With r2SCAN meta-GGA, we obtain for monoclinic Cu6 O7 Si2 [P2/c, No. 13] a volume of 11.4 Å³/atom.
Calculations on tetragonal Ni1 Rh1 V2 [P4/mmm, No. 123] with PET-OMat-S (machine-learned potential) yield an elastic constant C44 of 116.7 GPa, a Poisson's ratio (Hill average) of 0.321, a longitudinal speed of sound in a polycrystal of 6.051 km/s, a transverse speed of sound in a polycrystal of 3.104 km/s and an elastic Debye temperature of 441.6 K.
With DFT (PBEsol), we obtain for IrCoNi2Al4 [I4mm] a bulk modulus of 193 GPa.
Calculations on Zr6Co4AgAu [I4/mmm] (+1% uniaxial strain along [001]) with r2SCAN meta-GGA yield a density of states within about 0.4 eV of the Fermi level of 1.103 states/eV per atom, an energy relative to the unstrained cell of 0.292 meV/atom and a uniaxial stress, positive in tension of 0.480 GPa.